First-principles data

GdScCu4 (Pmma), 1 + 1 superlattice / DFT-PBEsol / volume: 16.2 Å³ per atom